Simulation summary

Within DFT (PBEsol), a sheet of Sn2GeSe6 (-1% biaxial strain in its plane) is found to have a calculated energy gap of 0.29 eV. Within WC, Lu5SbBi4 (space group I4/m) is found to have a calculated energy gap of 0.00 eV. Within r²SCAN-L, GaW2C (space group R-3m) (keeping the Nb2GaC lattice) is found to have a calculated energy gap of 0.00 eV. Mg4S2SeTe (space group P3m1) ((0001) biaxial strain, ε = -2%) was studied in GW (G0W0@PBE), where its calculated energy gap equals 2.60 eV. stillwellite-type lead borophosphate ((10-10) biaxial strain, ε = +2.4%) was studied in B3PW91, where its calculated energy gap equals 6.18 eV. C32H30O8S2 (space group P-1) was studied in HSE06+D3(BJ), where its calculated energy gap equals 1.20 eV. In2Ti5 (space group C2/m) (-2% [001] uniaxial strain) was studied in DFT (PBEsol), where its calculated energy gap equals 0.00 eV. RbSbSeTe (space group R3m) was studied in B3PW91, where its calculated energy gap equals 1.68 eV. Al2CoSeO8 (space group Cmmm) (keeping the CoAl2TeO8 lattice) was studied in PBEsol+DMFT, where its calculated energy gap equals 0.51 eV. Within r²SCAN+D3(BJ), Al3Ga5TeSe7 (space group P3m1) (-2.25% biaxial strain in (0001), no Poisson relaxation) is found to have a calculated energy gap of 0.44 eV. Ba2SeH2 (space group I4/mmm) (+0.8% [100] uniaxial strain) was studied in ωB97X, where its calculated energy gap equals 7.60 eV. Sn4AuP2 (space group C2/m) was studied in r²SCAN+SOC, where its calculated energy gap equals 0.00 eV. Within MVS, Mg3Pd4Cd2 (space group P-3m1) (on the lattice of Mg3Pd4In2) is found to have a calculated energy gap of 0.00 eV. Within HSE06 hybrid DFT, Zn3Mg2S2Se3 (space group Imm2) is found to have a calculated energy gap of 2.98 eV. GaInZn2MgO6 (space group Pm) was studied in DFT (PBEsol), where its calculated energy gap equals 0.89 eV. Within MS-B86bl, Fe5Hf4Sc (space group P4/mmm) (keeping the ScTa4Fe5 lattice) is found to have a calculated energy gap of 0.00 eV. NaIn3As2Se2 (space group P-4m2) (on the lattice of CuIn3As2Se2) was studied in PBE0, where its calculated energy gap equals 2.19 eV. C10H4P2S2 (space group P21/c) was studied in rVV10, where its calculated energy gap equals 0.00 eV. C10H6Al2F4N4 (space group C2/m) was studied in HSE06+D3, where its calculated energy gap equals 4.90 eV. Within HSE06 hybrid DFT, SnC2N4 (space group Pn-3m) is found to have a calculated energy gap of 5.18 eV. PbZrO3 (PZO) (space group R-3) (uniaxially strained by +1.5% along [0001], zero transverse strain) was studied in WC, where its calculated energy gap equals 2.87 eV. Within r2SCAN meta-GGA, Pd4Cu3Ge (space group I4/mmm) (+2.4% biaxial strain in the (001) plane) is found to have a calculated energy gap of 0.00 eV. Co3Rh2 (space group I4/mmm) (external pressure of 6 GPa) was studied in WC, where its calculated energy gap equals 0.00 eV. Within DD-RSH-CAM, SnBrI (space group Pnma) is found to have a calculated energy gap of 3.22 eV. KNbO3 (potassium niobium oxide) (space group Pm-3m) (external pressure of 4 GPa) was studied in HSE06 hybrid DFT, where its calculated energy gap equals 2.91 eV. Within HSE06 hybrid DFT, AgPO3 (silver metaphosphate) (space group R-3) is found to have a calculated energy gap of 2.87 eV. Within HISS, BiScBa2N6 (space group P4/mmm) (+2.4% [110] uniaxial strain) is found to have a calculated energy gap of 0.00 eV. Se (space group P21) was studied in GW (G0W0@r²SCAN), where its calculated energy gap equals 0.92 eV. As measured, Se (hexagonal, P3121) has a band gap of 1.74 eV (300 K, direct). ZrCuP2 (space group P4/nmm) was studied in HSE06 hybrid DFT, where its calculated energy gap equals 0.00 eV. TiHfSSe2Te (space group Pm) (+4.5% [001]/[010] shear strain) was studied in HSE06+D3(BJ) (remark: doubtful: the cells may differ in a second way, such as a distortion that only some of them made, so their differences needn't come from the stated change), where its calculated energy gap equals 0.26 eV. Within HISS+SOC, CoIr2Zr (space group P4/mmm) ((100) biaxial strain, ε = -1.2%) is found to have a calculated energy gap of 0.00 eV. Within optB86b-vdW, SnPt2Cr (space group Fm-3m) (remark: not the ground state) is found to have a calculated energy gap of 0.00 eV.